formula	symmetry	case	functional	remark	total-energy difference E − E_R3m [meV/atom]
monoclinic GaSCl	P2₁/m, no. 11	-	PET-MAD-S 1.6+D3(BJ) (machine-learned potential)	-	27.33
1T-niobium disulfide	-	-	RPA@r2SCAN	-	38.31
4H-silicon carbide	P6₃mc, no. 186	input structure: variant 2 in space group P63mc	optB88-vdW	doubtful: it includes the strain energy of another functional's geometry	0.06
rhombohedral zirconium diiodide	R3̄, no. 148	-	OFR2	doubtful: it includes the strain energy of another functional's geometry	76.99
tetragonal GeSc₂Te₄	I4̄m2, no. 119	-	r2SCAN	doubtful: it includes the strain energy of another functional's geometry	49.57
wurtzite mercury sulfide	-	-	r2SCAN	-	-0.04
monoclinic CaInI₃	P2₁/m, no. 11	-	r2SCAN	doubtful: it includes the strain energy of another functional's geometry	-45.92
rhombohedral silver bismuth telluride	R3̄m, no. 166	P3̄m1 starting geometry	vdW-DF3-opt2	doubtful: it includes the strain energy of another functional's geometry	-187.6
orthorhombic SrBi₂S₄	Cmcm, no. 63	-	LDA	doubtful: it includes the strain energy of another functional's geometry	-186.3
cubic YPdAu₄	F4̄3m, no. 216	-	WC	doubtful: it includes the strain energy of another functional's geometry	64.80
monoclinic HgSbAs	C2/m, no. 12	-	TM	doubtful: it includes the strain energy of another functional's geometry	10.34
B1 germanium carbide	-	-	PET-MAD-S 1.6 (machine-learned potential)	-	913.0
rhombohedral zinc tin nitride	R3m, no. 160	input geometry with Cm symmetry	SevenNet-0+D3(BJ) (machine-learned potential)	-	0.00